DFT results

Calculations on a Ga atom (bonded to 4 O; 3.39 Å from the defect) at an O vacancy (charge +2; the missing O was bonded to 2 In and 2 Ga; nearest metals In at 1.8 Å, Ga at 2.1 Å, In at 2.2 Å, Ga at 2.6 Å and Ga at 3.4 Å) in amorphous In-Ga mixed oxide with a molar In-to-Ga ratio of 2:1 with HSE06 on r2SCAN geometries (remark: such values missed their lab check; a learned potential made the glass; includes a lasting rearrangement of the glass) yield a ⁷¹Ga quadrupole coupling constant (C_Q) of 20.5 MHz.